Calculated properties

- TiV3Sb2(PO4)6 in P1: r2SCAN+U saturation magnetization 0.17 T
- CuMnTiS4 in Imma, no. 74: r2SCAN saturation magnetization 0.37 T, electron spin polarisation at εF 94 %
- La5Rh2Sn in I4/mcm, no. 140: r2SCAN saturation magnetization 0.045 T, electron spin polarisation at εF -16 %
- Rb3GdI4Br2 in C2: r2SCAN+rVV10 saturation magnetization 0.17 T